Simulation summary

Compound & Symmetry & Case & Theory & Remark & Surface energy γ [J m⁻²] \\
\hline
CsSc2O2N & P-3m1 & (0001) face & r2SCAN+rVV10 & may be polar & 2.1 \\
Ac3Se4 & I-43d & (310) surface & r2SCAN meta-GGA & - & 0.7 \\
lithium iron dioxide (LiFeO2) & C2/m & (001) face & r2SCAN meta-GGA & may be polar & 1.8 \\
CuNbO3 & R3c & (11-26) face & r2SCAN meta-GGA & may be polar & 0.9 \\
AgPt2O6 & P42/mnm & (210) face & r2SCAN meta-GGA & - & 1.3 \\
LiYO2 & R-3m & (0001) face & r2SCAN meta-GGA & - & 0.6 \\
MnH4P2O6 & C2/c & (20-1) face & r2SCAN+U+rVV10 & - & 0.2 \\
Ba3HfSnSe4S3 & P63 & (12-30) face & r2SCAN+rVV10 & - & 0.6 \\
BaLaPd4Ge2Si2 & P4/mmm & (102) face & r2SCAN meta-GGA & perhaps lowered by a distortion & 0.9 \\
Hf12N13 & R-3 & (10-11) face & r2SCAN meta-GGA & - & 2.1 \\
La2MnO4 & P42/ncm & (102) face & r2SCAN+U & - & 0.9 \\
γ-trigermanium tetranitride & - & (311) face & r2SCAN meta-GGA & may be polar & 2.2 \\
Ag2MoO4 & Fd-3m & (110) surface & r2SCAN meta-GGA & - & 0.5 \\
ZnBe3Te4 & P3m1 & (11-21) surface & r2SCAN+rVV10 & - & 0.5 \\
GaZr2NS2 & P-3m1 & (0001) face & r2SCAN meta-GGA & - & 0.3 \\
La3Ta3N8 & Pc & (010) face & r2SCAN meta-GGA & perhaps lowered by a distortion & 1.3 \\
YHf2GaN & Cmcm & (001) face & r2SCAN meta-GGA & - & 1.6 \\
manganese gallium oxide (MnGa2O4) & R-3 & (10-11) face & r2SCAN+U & - & 1.1 \\
LaThB4C2 & R-3m & (0001) face & r2SCAN meta-GGA & - & 1.6 \\
Li8Zn2As2Se3 & R-3m & (01-18) surface & r2SCAN+rVV10 & - & 0.6 \\
Hf6AgHg & Pm-3 & (201) face & r2SCAN+rVV10 & - & 2.3 \\
KScHf3CN4 & R3m & (0001) surface & r2SCAN meta-GGA & - & 0.8 \\
NaHf3N4 & P63/mmc & (0001) face & r2SCAN meta-GGA & - & 0.9 \\
zinc tin diphosphide (ZnSnP2) & R-3m & (0001) face & r2SCAN+rVV10 & - & 0.2 \\
ZrMo3N6 & Pmn21 & (011) face & r2SCAN meta-GGA & - & 2.6 \\
TeSeO4 & Pmc21 & (210) face & r2SCAN meta-GGA & - & 0.4 \\
RbY2BiTe2 & P-3m1 & (01-13) surface & r2SCAN+rVV10 & - & 0.5 \\
TaNb11Si11B & Cm & (221) face & r2SCAN meta-GGA & - & 1.5 \\
GeSi4H2 & P-3m1 & (01-14) face & r2SCAN+D4 & - & 1.1 \\
Sr3HfTiGeO9 & P3m1 & (01-11) face & r2SCAN meta-GGA & - & 1.3 \\
PmCd2F7 & I4/m & (114) surface & r2SCAN+rVV10 & - & 0.9 \\
BaCaPd3PtTl2In2 & Pm & (013) face & DFT (PBEsol) & - & 0.8 \\